Relaxed structures from a DFT study of these cases, among others:
- the reaction HBr(g) → HBr(surface, split or whole) on initially bare Cu2O(111), after adsorbing 0.8 HBr per nm²
- the removal of one surface atom as CuBr(g) on initially bare Cu2O(111), after adsorbing 0.8 HBr per nm²
- the reaction HBr(g) → HBr(surface, split or whole) on initially bare Cu2O(111), after adsorbing 2.4 HBr per nm²
- the removal of one surface atom as CuBr(g) on initially bare Cu2O(111), after adsorbing 2.4 HBr per nm²
- the removal of one surface atom as H2O(g) on initially bare Cu2O(111), after adsorbing 2.4 HBr per nm²
- the reaction HBr(g) → HBr(surface, split or whole) on initially bare Cu2O(111), after adsorbing 4.8 HBr per nm²
- the removal of one surface atom as CuBr(g) on initially bare Cu2O(111), after adsorbing 4.8 HBr per nm²
- the removal of one surface atom as H2O(g) on initially bare Cu2O(111), after adsorbing 4.8 HBr per nm²

They can include metastable forms and reference structures, such as a clean host or a free molecule. Learned potentials proposed many of the starting structures, and made any amorphous part.

The starting surface (64 Cu and 32 O atoms), relaxed in r2SCAN+rVV10 with the first 48 atoms held:
96
Lattice="11.9648 0 0 -5.9824 10.3618 0 0 0 28" pbc="T T F"
O 3.5 1.739 2
O 9.482 1.739 2
O 0.509 6.92 2
O 6.491 6.92 2
Cu -1.04 2.603 2.627
Cu 4.942 2.603 2.627
Cu -4.031 7.784 2.627
Cu 1.951 7.784 2.627
Cu 3.378 0.077 2.687
Cu 9.361 0.077 2.687
Cu 2.124 2.662 2.716
Cu 8.107 2.662 2.716
Cu 0.387 5.258 2.687
Cu 6.369 5.258 2.687
Cu -0.867 7.843 2.716
Cu 5.116 7.843 2.716
O 0.505 3.472 3.111
O 6.487 3.472 3.111
O -2.486 8.653 3.111
O 3.496 8.653 3.111
Cu -2.011 4.684 3.224
Cu 3.971 4.684 3.224
Cu -5.002 9.865 3.224
Cu 0.98 9.865 3.224
O -0.15 0.395 4.472
O 5.833 0.395 4.472
O -3.141 5.576 4.472
O 2.841 5.576 4.472
Cu 0.05 3.676 4.914
Cu 6.032 3.676 4.914
Cu -2.941 8.857 4.914
Cu 3.041 8.857 4.914
Cu 1.334 1.229 5.211
Cu 4.325 1.218 5.158
Cu 7.316 1.229 5.211
Cu 10.307 1.218 5.158
Cu -1.658 6.41 5.211
Cu 1.334 6.399 5.158
Cu 4.325 6.41 5.211
Cu 7.316 6.399 5.158
Cu 2.772 3.872 5.252
Cu 8.754 3.872 5.252
Cu -0.219 9.053 5.252
Cu 5.763 9.053 5.252
O 2.842 2.11 5.836
O 8.824 2.11 5.836
O -0.149 7.291 5.836
O 5.833 7.291 5.836
O -0.266 3.751 6.739
O 5.721 3.758 6.739
O -3.236 8.943 6.74
O 2.748 8.938 6.741
Cu 1.253 4.684 7.289
Cu 7.24 4.69 7.29
Cu -4.732 9.894 7.298
Cu 1.254 9.889 7.305
Cu -0.248 2.026 7.436
Cu 5.738 2.032 7.433
Cu -1.747 4.64 7.397
Cu 4.236 4.643 7.395
Cu -3.212 7.216 7.429
Cu 2.774 7.21 7.433
Cu -1.73 9.811 7.386
Cu 4.252 9.803 7.395
Cu 2.731 1.806 7.659
Cu 8.709 1.817 7.659
Cu -0.155 6.989 7.661
Cu 5.829 6.996 7.662
O 5.725 0.309 8.107
O 11.705 0.305 8.114
O 2.751 5.486 8.103
O 8.738 5.493 8.104
Cu 2.463 4.1 9.374
Cu 8.432 4.123 9.388
Cu 0.048 9.286 9.379
Cu 6.066 9.291 9.384
O 2.645 1.301 9.457
O 8.617 1.333 9.462
O -0.123 6.487 9.46
O 5.852 6.502 9.464
Cu 1.13 2.215 9.949
Cu 4.13 2.305 9.898
Cu 10.116 2.32 9.895
Cu -0.129 4.683 9.869
Cu 5.841 4.697 9.871
Cu 1.391 7.406 9.946
Cu -1.614 7.48 9.897
Cu 4.36 7.504 9.883
Cu -3.323 9.86 9.872
Cu 2.638 9.888 9.862
Cu 7.098 2.237 9.952
Cu 7.378 7.397 9.958
O -0.341 3.036 10.573
O 5.623 3.051 10.575
O -3.111 8.213 10.576
O 2.86 8.239 10.558

The surface at one coverage (1 Br, 64 Cu, 1 H and 32 O atoms), relaxed in r2SCAN+rVV10 with the first 48 atoms held:
98
Lattice="11.9648 0 0 -5.9824 10.3618 0 0 0 28" pbc="T T F"
O 3.5 1.739 2
O 9.482 1.739 2
O 0.509 6.92 2
O 6.491 6.92 2
Cu -1.04 2.603 2.627
Cu 4.942 2.603 2.627
Cu -4.031 7.784 2.627
Cu 1.951 7.784 2.627
Cu 3.378 0.077 2.687
Cu 9.361 0.077 2.687
Cu 2.124 2.662 2.716
Cu 8.107 2.662 2.716
Cu 0.387 5.258 2.687
Cu 6.369 5.258 2.687
Cu -0.867 7.843 2.716
Cu 5.116 7.843 2.716
O 0.505 3.472 3.111
O 6.487 3.472 3.111
O -2.486 8.653 3.111
O 3.496 8.653 3.111
Cu -2.011 4.684 3.224
Cu 3.971 4.684 3.224
Cu -5.002 9.865 3.224
Cu 0.98 9.865 3.224
O -0.15 0.395 4.472
O 5.833 0.395 4.472
O -3.141 5.576 4.472
O 2.841 5.576 4.472
Cu 0.05 3.676 4.914
Cu 6.032 3.676 4.914
Cu -2.941 8.857 4.914
Cu 3.041 8.857 4.914
Cu 1.334 1.229 5.211
Cu 4.325 1.218 5.158
Cu 7.316 1.229 5.211
Cu 10.307 1.218 5.158
Cu -1.658 6.41 5.211
Cu 1.334 6.399 5.158
Cu 4.325 6.41 5.211
Cu 7.316 6.399 5.158
Cu 2.772 3.872 5.252
Cu 8.754 3.872 5.252
Cu -0.219 9.053 5.252
Cu 5.763 9.053 5.252
O 2.842 2.11 5.836
O 8.824 2.11 5.836
O -0.149 7.291 5.836
O 5.833 7.291 5.836
O 5.737 3.735 6.75
O -0.281 3.821 6.739
O 2.668 8.992 6.694
O -3.184 9.172 6.728
Cu 7.208 4.75 7.284
Cu -1.742 4.772 7.377
Cu 2.704 7.232 7.362
Cu -3.195 7.451 7.423
Cu 4.19 9.844 7.392
Cu -4.713 9.955 7.443
Cu 5.774 2.028 7.522
Cu -0.288 2.108 7.474
Cu 4.263 4.604 7.485
Cu 1.221 4.661 7.465
Cu -1.672 9.928 7.542
Cu 1.231 9.864 7.539
Cu 8.719 1.931 7.673
Cu 2.701 2.176 7.663
Cu 5.805 7.152 7.655
Cu -0.211 7.312 7.671
O -3.256 5.686 7.93
O 11.667 0.354 8.1
O 2.756 5.509 8.105
O 5.781 0.362 8.277
Cu 4.044 8.113 9.275
O 8.664 1.703 9.518
O 2.579 2.252 9.498
Cu 8.394 4.697 9.509
O 5.699 7.119 9.486
O -0.194 7.39 9.516
Cu 1.561 8.171 9.467
Cu -1.803 8.278 9.631
Cu 2.822 10.164 9.586
Cu 2.602 0.423 9.689
Cu 7.207 8.15 9.701
Cu 10.049 2.879 9.836
Cu 4.232 3.023 9.77
Cu 0.97 3.105 9.759
Cu 5.851 5.309 9.813
Cu -0.38 5.572 9.754
Cu 7.181 2.706 9.908
Cu 2.674 5.96 9.902
Cu 5.353 10.287 9.891
O -3.305 9.073 10.215
O -0.533 3.889 10.374
O 5.767 3.638 10.486
Cu 3.167 8.299 11.465
O 2.617 6.487 11.684
H 1.73 6.361 12.042
Br 4.648 10.011 12.061

The surface at one coverage (3 Br, 64 Cu, 3 H and 32 O atoms), relaxed in r2SCAN+rVV10 with the first 48 atoms held:
102
Lattice="11.9648 0 0 -5.9824 10.3618 0 0 0 28" pbc="T T F"
O 3.5 1.739 2
O 9.482 1.739 2
O 0.509 6.92 2
O 6.491 6.92 2
Cu -1.04 2.603 2.627
Cu 4.942 2.603 2.627
Cu -4.031 7.784 2.627
Cu 1.951 7.784 2.627
Cu 3.378 0.077 2.687
Cu 9.361 0.077 2.687
Cu 2.124 2.662 2.716
Cu 8.107 2.662 2.716
Cu 0.387 5.258 2.687
Cu 6.369 5.258 2.687
Cu -0.867 7.843 2.716
Cu 5.116 7.843 2.716
O 0.505 3.472 3.111
O 6.487 3.472 3.111
O -2.486 8.653 3.111
O 3.496 8.653 3.111
Cu -2.011 4.684 3.224
Cu 3.971 4.684 3.224
Cu -5.002 9.865 3.224
Cu 0.98 9.865 3.224
O -0.15 0.395 4.472
O 5.833 0.395 4.472
O -3.141 5.576 4.472
O 2.841 5.576 4.472
Cu 0.05 3.676 4.914
Cu 6.032 3.676 4.914
Cu -2.941 8.857 4.914
Cu 3.041 8.857 4.914
Cu 1.334 1.229 5.211
Cu 4.325 1.218 5.158
Cu 7.316 1.229 5.211
Cu 10.307 1.218 5.158
Cu -1.658 6.41 5.211
Cu 1.334 6.399 5.158
Cu 4.325 6.41 5.211
Cu 7.316 6.399 5.158
Cu 2.772 3.872 5.252
Cu 8.754 3.872 5.252
Cu -0.219 9.053 5.252
Cu 5.763 9.053 5.252
O 2.842 2.11 5.836
O 8.824 2.11 5.836
O -0.149 7.291 5.836
O 5.833 7.291 5.836
O 5.67 3.795 6.724
O -0.226 3.881 6.739
O 2.739 9.02 6.707
O -3.243 9.062 6.727
Cu -1.761 4.704 7.357
Cu 1.291 4.699 7.425
Cu 7.174 4.668 7.384
Cu -3.229 7.334 7.413
Cu 2.769 7.297 7.442
Cu 4.227 9.902 7.442
Cu 5.745 2.099 7.489
Cu -0.246 2.187 7.507
Cu 4.226 4.685 7.495
Cu -4.713 9.931 7.467
Cu -1.742 9.862 7.471
Cu 1.268 9.869 7.469
Cu 8.838 2.054 7.677
Cu 2.68 2.155 7.667
Cu -0.189 7.15 7.66
Cu 5.798 7.257 7.669
O 8.692 5.564 7.955
O 5.743 0.357 8.143
O 11.711 0.433 8.108
O 2.735 5.581 8.183
Cu 1.532 8.217 9.435
Cu 4.071 8.294 9.405
O 8.885 1.968 9.514
O 2.551 2.198 9.508
O -0.123 7.059 9.521
O 5.728 7.272 9.502
Cu 8.774 0.021 9.573
Cu 2.68 0.373 9.711
Cu 7.292 2.887 9.729
Cu 4.203 2.988 9.724
Cu -1.717 3.225 9.685
Cu 5.796 5.439 9.725
Cu -1.717 8.031 9.736
Cu -4.628 8.146 9.738
Cu 1.088 3.268 9.754
Cu 8.638 5.497 9.813
H -0.158 6.107 9.801
Cu 6.244 0.006 9.892
Cu 11.344 0.033 9.879
Cu 2.96 6.133 9.934
O 5.763 3.706 10.229
O -0.306 4.405 10.191
O -3.13 9.028 10.22
H -0.471 4.527 11.141
Cu 2.784 8.592 11.509
O 3.09 6.669 11.687
Br -2.997 5.331 12.001
H 3.986 6.497 12.006
Br 0.857 9.922 12.018
Br 4.843 9.977 12.024

The surface at one coverage (6 Br, 64 Cu, 6 H and 32 O atoms), relaxed in r2SCAN+rVV10 with the first 48 atoms held:
108
Lattice="11.9648 0 0 -5.9824 10.3618 0 0 0 28" pbc="T T F"
O 3.5 1.739 2
O 9.482 1.739 2
O 0.509 6.92 2
O 6.491 6.92 2
Cu -1.04 2.603 2.627
Cu 4.942 2.603 2.627
Cu -4.031 7.784 2.627
Cu 1.951 7.784 2.627
Cu 3.378 0.077 2.687
Cu 9.361 0.077 2.687
Cu 2.124 2.662 2.716
Cu 8.107 2.662 2.716
Cu 0.387 5.258 2.687
Cu 6.369 5.258 2.687
Cu -0.867 7.843 2.716
Cu 5.116 7.843 2.716
O 0.505 3.472 3.111
O 6.487 3.472 3.111
O -2.486 8.653 3.111
O 3.496 8.653 3.111
Cu -2.011 4.684 3.224
Cu 3.971 4.684 3.224
Cu -5.002 9.865 3.224
Cu 0.98 9.865 3.224
O -0.15 0.395 4.472
O 5.833 0.395 4.472
O -3.141 5.576 4.472
O 2.841 5.576 4.472
Cu 0.05 3.676 4.914
Cu 6.032 3.676 4.914
Cu -2.941 8.857 4.914
Cu 3.041 8.857 4.914
Cu 1.334 1.229 5.211
Cu 4.325 1.218 5.158
Cu 7.316 1.229 5.211
Cu 10.307 1.218 5.158
Cu -1.658 6.41 5.211
Cu 1.334 6.399 5.158
Cu 4.325 6.41 5.211
Cu 7.316 6.399 5.158
Cu 2.772 3.872 5.252
Cu 8.754 3.872 5.252
Cu -0.219 9.053 5.252
Cu 5.763 9.053 5.252
O 2.842 2.11 5.836
O 8.824 2.11 5.836
O -0.149 7.291 5.836
O 5.833 7.291 5.836
O -0.277 3.834 6.725
O 5.749 3.859 6.748
O -3.268 9.015 6.725
O 2.758 9.04 6.748
Cu 5.746 2.143 7.442
Cu 4.256 4.706 7.445
Cu 2.754 7.324 7.441
Cu 1.265 9.887 7.445
Cu -0.236 2.164 7.53
Cu -1.709 4.698 7.517
Cu 1.194 4.683 7.469
Cu 7.236 4.703 7.478
Cu -3.228 7.345 7.53
Cu -4.7 9.878 7.516
Cu -1.797 9.864 7.469
Cu 4.244 9.884 7.478
Cu 2.714 2.073 7.663
Cu 8.839 2.108 7.663
Cu -0.277 7.254 7.663
Cu 5.848 7.288 7.663
O 5.708 0.386 8.019
O 2.717 5.567 8.019
O -0.223 0.407 8.104
O -3.215 5.588 8.104
O 2.587 2.045 9.481
O 8.891 2.14 9.485
O -0.404 7.227 9.481
O 5.899 7.321 9.485
Cu 2.77 0.158 9.611
Cu 1.065 3.176 9.609
Cu -0.221 5.339 9.61
Cu -1.927 8.356 9.61
Cu -1.484 3.149 9.726
Cu -4.476 8.33 9.724
Cu 8.778 0.331 9.812
Cu 4.162 2.925 9.77
Cu 7.268 2.957 9.755
Cu 5.786 5.511 9.813
Cu 1.171 8.107 9.77
Cu 4.276 8.138 9.755
Cu 11.608 0.275 9.942
Cu 5.869 0.389 9.861
Cu 8.617 5.456 9.942
Cu 2.878 5.571 9.861
O 5.703 3.739 10.398
O 2.712 8.921 10.397
H 5.734 3.679 11.442
H 2.743 8.862 11.442
Br -0.133 3.926 11.498
Br -3.126 9.105 11.498
Br 6.246 0.333 12.05
Br 3.258 5.517 12.049
Br 11.45 0.26 12.154
Br 8.459 5.438 12.154
O 5.923 3.487 12.888
O 2.931 8.671 12.888
H 6.12 2.537 12.957
H 6.763 3.954 13.035
H 3.131 7.721 12.958
H 3.77 9.14 13.036

The surface at one coverage (6 Br, 64 Cu, 6 H and 32 O atoms), relaxed in r2SCAN+rVV10 with the first 48 atoms held:
108
Lattice="11.9648 0 0 -5.9824 10.3618 0 0 0 28" pbc="T T F"
O 3.5 1.739 2
O 9.482 1.739 2
O 0.509 6.92 2
O 6.491 6.92 2
Cu -1.04 2.603 2.627
Cu 4.942 2.603 2.627
Cu -4.031 7.784 2.627
Cu 1.951 7.784 2.627
Cu 3.378 0.077 2.687
Cu 9.361 0.077 2.687
Cu 2.124 2.662 2.716
Cu 8.107 2.662 2.716
Cu 0.387 5.258 2.687
Cu 6.369 5.258 2.687
Cu -0.867 7.843 2.716
Cu 5.116 7.843 2.716
O 0.505 3.472 3.111
O 6.487 3.472 3.111
O -2.486 8.653 3.111
O 3.496 8.653 3.111
Cu -2.011 4.684 3.224
Cu 3.971 4.684 3.224
Cu -5.002 9.865 3.224
Cu 0.98 9.865 3.224
O -0.15 0.395 4.472
O 5.833 0.395 4.472
O -3.141 5.576 4.472
O 2.841 5.576 4.472
Cu 0.05 3.676 4.914
Cu 6.032 3.676 4.914
Cu -2.941 8.857 4.914
Cu 3.041 8.857 4.914
Cu 1.334 1.229 5.211
Cu 4.325 1.218 5.158
Cu 7.316 1.229 5.211
Cu 10.307 1.218 5.158
Cu -1.658 6.41 5.211
Cu 1.334 6.399 5.158
Cu 4.325 6.41 5.211
Cu 7.316 6.399 5.158
Cu 2.772 3.872 5.252
Cu 8.754 3.872 5.252
Cu -0.219 9.053 5.252
Cu 5.763 9.053 5.252
O 2.842 2.11 5.836
O 8.824 2.11 5.836
O -0.149 7.291 5.836
O 5.833 7.291 5.836
O 5.739 3.816 6.744
O -3.262 9.051 6.748
O -0.256 3.837 6.76
O 2.799 9.043 6.753
Cu 5.752 2.074 7.402
Cu -1.747 4.712 7.448
Cu 4.266 4.702 7.443
Cu 7.223 4.717 7.388
Cu -3.242 7.338 7.45
Cu 1.29 9.855 7.436
Cu 4.286 9.888 7.447
Cu -0.25 2.129 7.494
Cu 1.242 4.702 7.465
Cu 2.776 7.354 7.514
Cu -4.73 9.911 7.481
Cu -1.748 9.868 7.453
Cu 5.708 7.285 7.639
Cu 8.646 2.011 7.657
Cu 2.836 2.163 7.66
Cu -0.144 7.343 7.656
O 5.773 0.341 8.079
O 2.766 5.594 8.086
O 8.704 5.596 8.07
O 11.719 0.397 8.177
O 5.578 7.301 9.449
O 8.483 2.037 9.486
O 2.841 2.231 9.491
O -0.133 7.41 9.477
Cu 1.532 8.283 9.646
Cu 10.064 2.94 9.724
Cu 4.514 2.972 9.702
Cu -0.271 5.585 9.684
Cu -1.756 8.245 9.725
Cu 2.782 0.414 9.82
Cu 1.23 3.047 9.76
Cu 5.813 5.516 9.786
Cu 5.455 0.399 9.904
H 8.546 1.151 9.882
O 6.171 3.738 9.919
Cu 2.536 5.584 9.925
Cu -2.979 5.676 9.898
Cu 7.11 8.223 9.871
Cu 0.012 0.526 10.015
Cu 4.079 8.248 10.008
O -0.371 3.815 10.358
O -3.296 9.02 10.465
H 6.701 3.399 10.652
Br 2.665 9.565 11.209
H -0.447 3.891 11.324
H -3.199 8.967 11.492
Cu 4.211 6.235 11.719
Cu 5.696 9.079 11.865
Br 5.252 0.8 12.091
Br 2.11 5.364 12.144
Br -2.57 5.53 12.091
Br 0.149 0.968 12.239
Br 5.972 7.057 12.93
H -2.673 7.873 13.043
O -2.932 8.806 12.955
H -2.128 9.339 13.076

The surface at one coverage (9 Br, 64 Cu, 9 H and 32 O atoms), relaxed in r2SCAN+rVV10 with the first 48 atoms held:
114
Lattice="11.9648 0 0 -5.9824 10.3618 0 0 0 28" pbc="T T F"
O 3.5 1.739 2
O 9.482 1.739 2
O 0.509 6.92 2
O 6.491 6.92 2
Cu -1.04 2.603 2.627
Cu 4.942 2.603 2.627
Cu -4.031 7.784 2.627
Cu 1.951 7.784 2.627
Cu 3.378 0.077 2.687
Cu 9.361 0.077 2.687
Cu 2.124 2.662 2.716
Cu 8.107 2.662 2.716
Cu 0.387 5.258 2.687
Cu 6.369 5.258 2.687
Cu -0.867 7.843 2.716
Cu 5.116 7.843 2.716
O 0.505 3.472 3.111
O 6.487 3.472 3.111
O -2.486 8.653 3.111
O 3.496 8.653 3.111
Cu -2.011 4.684 3.224
Cu 3.971 4.684 3.224
Cu -5.002 9.865 3.224
Cu 0.98 9.865 3.224
O -0.15 0.395 4.472
O 5.833 0.395 4.472
O -3.141 5.576 4.472
O 2.841 5.576 4.472
Cu 0.05 3.676 4.914
Cu 6.032 3.676 4.914
Cu -2.941 8.857 4.914
Cu 3.041 8.857 4.914
Cu 1.334 1.229 5.211
Cu 4.325 1.218 5.158
Cu 7.316 1.229 5.211
Cu 10.307 1.218 5.158
Cu -1.658 6.41 5.211
Cu 1.334 6.399 5.158
Cu 4.325 6.41 5.211
Cu 7.316 6.399 5.158
Cu 2.772 3.872 5.252
Cu 8.754 3.872 5.252
Cu -0.219 9.053 5.252
Cu 5.763 9.053 5.252
O 2.842 2.11 5.836
O 8.824 2.11 5.836
O -0.149 7.291 5.836
O 5.833 7.291 5.836
O -0.221 3.827 6.743
O 5.709 3.841 6.745
O 2.766 9.005 6.747
O -3.282 9.062 6.752
Cu -1.747 4.728 7.314
Cu 1.252 9.895 7.343
Cu -0.203 2.088 7.419
Cu 5.697 2.096 7.389
Cu 1.297 4.679 7.435
Cu 7.212 4.745 7.353
Cu -3.238 7.33 7.409
Cu -1.756 9.879 7.436
Cu 4.264 9.859 7.434
Cu 4.244 4.721 7.5
Cu 2.795 7.284 7.452
Cu -4.777 9.906 7.497
Cu 8.564 2.189 7.644
Cu -0.074 7.174 7.649
Cu 2.806 2.186 7.654
Cu 5.652 7.266 7.658
O 8.723 5.583 8.028
O 5.75 0.37 8.078
O 11.664 0.402 8.208
O 2.739 5.589 8.204
O 2.817 2.25 9.478
O 8.178 2.277 9.454
O -0.069 7.095 9.489
O 5.566 7.23 9.494
Cu -1.616 8.154 9.616
Cu 2.785 0.406 9.656
Cu 1.131 3.012 9.66
Cu 4.525 2.976 9.694
Cu 5.87 5.428 9.743
Cu 7.148 8.149 9.71
H 7.428 2.862 9.794
Cu 5.383 0.381 9.91
Cu -3.395 5.932 9.852
H 0.694 7.573 9.859
Cu 0.151 0.375 10.029
Cu 3.074 5.209 9.995
Cu 3.996 8.098 10.001
Br -0.883 3.964 10.07
H 8.799 2.13 10.188
Br 2.2 9.483 10.203
O 6.202 3.661 10.283
O -3.199 8.962 10.258
Cu -1.204 6.2 11.149
H -3.174 8.963 11.231
H 6.217 3.618 11.251
Cu -0.463 2.201 11.714
Cu 4.29 10.269 11.756
Cu 2.789 6.769 12.026
Br 4.925 0.678 12.114
Br 3.309 4.406 12.123
Br -3.406 6.104 12.117
Cu 0.56 9.33 12.113
Br 0.973 0.36 12.201
Br 9.19 1.921 12.559
Br 0.47 6.965 12.723
Br 4.478 8.148 12.908
H 1.106 3.851 13.05
O 0.235 3.477 13.265
H -0.332 4.241 13.431
H 7.984 0.277 13.832
O 1.609 9.755 13.917
H 2.377 9.168 13.987

The surface at one coverage (12 Br, 64 Cu, 12 H and 32 O atoms), relaxed in r2SCAN+rVV10 with the first 48 atoms held:
120
Lattice="11.9648 0 0 -5.9824 10.3618 0 0 0 28" pbc="T T F"
O 3.5 1.739 2
O 9.482 1.739 2
O 0.509 6.92 2
O 6.491 6.92 2
Cu -1.04 2.603 2.627
Cu 4.942 2.603 2.627
Cu -4.031 7.784 2.627
Cu 1.951 7.784 2.627
Cu 3.378 0.077 2.687
Cu 9.361 0.077 2.687
Cu 2.124 2.662 2.716
Cu 8.107 2.662 2.716
Cu 0.387 5.258 2.687
Cu 6.369 5.258 2.687
Cu -0.867 7.843 2.716
Cu 5.116 7.843 2.716
O 0.505 3.472 3.111
O 6.487 3.472 3.111
O -2.486 8.653 3.111
O 3.496 8.653 3.111
Cu -2.011 4.684 3.224
Cu 3.971 4.684 3.224
Cu -5.002 9.865 3.224
Cu 0.98 9.865 3.224
O -0.15 0.395 4.472
O 5.833 0.395 4.472
O -3.141 5.576 4.472
O 2.841 5.576 4.472
Cu 0.05 3.676 4.914
Cu 6.032 3.676 4.914
Cu -2.941 8.857 4.914
Cu 3.041 8.857 4.914
Cu 1.334 1.229 5.211
Cu 4.325 1.218 5.158
Cu 7.316 1.229 5.211
Cu 10.307 1.218 5.158
Cu -1.658 6.41 5.211
Cu 1.334 6.399 5.158
Cu 4.325 6.41 5.211
Cu 7.316 6.399 5.158
Cu 2.772 3.872 5.252
Cu 8.754 3.872 5.252
Cu -0.219 9.053 5.252
Cu 5.763 9.053 5.252
O 2.842 2.11 5.836
O 8.824 2.11 5.836
O -0.149 7.291 5.836
O 5.833 7.291 5.836
O -0.24 3.822 6.746
O 5.706 3.836 6.744
O -3.27 9.039 6.741
O 2.732 9.05 6.739
Cu -1.752 4.707 7.334
Cu -3.288 7.285 7.349
Cu -0.207 2.092 7.413
Cu 5.683 2.097 7.389
Cu 1.27 4.675 7.404
Cu 7.213 4.722 7.36
Cu 2.785 7.318 7.384
Cu -1.757 9.918 7.367
Cu 1.22 9.921 7.351
Cu 4.246 9.863 7.426
Cu 4.235 4.714 7.466
Cu -4.752 9.895 7.485
Cu 8.511 2.184 7.649
Cu -0.431 7.316 7.648
Cu 2.774 2.122 7.664
Cu 5.753 7.297 7.662
O 8.727 5.554 8.029
O 5.725 0.38 8.091
O 2.715 5.611 8.081
O 11.669 0.396 8.155
O 2.757 2.122 9.498
O 8.091 2.24 9.472
O -0.881 7.347 9.455
O 5.729 7.305 9.495
Cu -4.566 8.141 9.647
Cu 2.866 0.272 9.657
Cu 1.088 2.892 9.684
Cu 4.408 2.968 9.721
Cu 5.832 5.458 9.722
H -1.618 7.971 9.749
Cu 4.103 8.178 9.7
H 7.343 2.831 9.801
Cu 8.467 5.773 9.847
Cu 5.46 0.537 9.922
Cu 3.103 5.4 9.881
Cu 0.062 0.143 9.962
H 8.735 2.14 10.195
H -0.307 7.167 10.222
O -2.87 8.831 10.159
O 6.074 3.672 10.286
Br -0.833 3.927 10.267
Br 2.108 9.122 10.3
H -2.824 8.811 11.128
H 6.102 3.653 11.258
Cu 2.972 7.238 11.75
Cu -0.14 2.112 11.808
Cu 4.098 9.644 11.834
Br 8.111 6.08 12.043
Br 5.032 0.668 12.124
Br 3.079 4.847 12.063
Br -5.458 10.095 12.136
Br 9.18 1.599 12.507
Cu 0.475 4.53 12.646
Br -0.008 6.883 12.578
Cu -1.824 5.57 13.31
H 0.43 9.975 13.507
Cu -1.397 3.101 13.75
Br 3.629 8.254 13.831
Br 0.927 2.744 14.123
H 1.73 9.194 14.109
Br 5.92 3.992 14.274
O 0.911 9.725 14.34
H 7.307 4.347 14.615
H 7.185 0.272 14.854
H 8.34 1.775 15.278
H 6.844 2.105 15.337
Br -2.562 4.504 15.291
O 7.49 1.407 15.564
